Simulation summary

1. CsLiNbF6 (space group P312): r²SCAN mn* parallel to the (001) plane 46 m_e
2. BiSeSn (space group No. 156): r²SCAN+rVV10 mn* parallel to the (001) plane 0.23 m_e, me*[001] 0.10 m_e
3. C₃₂H₃₆Br₂N₄ (space group No. 2): r²SCAN+rVV10 me* at 3° from a 1.2 m_e, me* at 13° from b 8.0 m_e, electron mass 12° off the ab-plane normal 18 m_e
4. MnO₅PZn (space group No. 15): r²SCAN+U electron m* at 4° relative to [101] 0.77 m_e, effective mass of electrons in the [101̄] direction 0.88 m_e
5. Na4Y3UTe8 (space group R-3m): r²SCAN+rVV10 mn* parallel to the (001) plane 0.44 m_e, me*[001] 0.67 m_e
6. Ba₃Se₇Th (space group No. 44): r²SCAN+rVV10 electron effective mass me* along the a direction 0.16 m_e, me*[001] 0.96 m_e
7. Na₃ScSe₆Y₂ (space group No. 12): r²SCAN+rVV10 me* along b 0.52 m_e, me* at 9° from a 0.58 m_e, electron mass 9° off the ab-plane normal 0.86 m_e
8. wurtzite-derived Mg₂N₃P: r²SCAN me* along b 0.38 m_e, electron effective mass me* along the a direction 0.40 m_e, me*[001] 0.44 m_e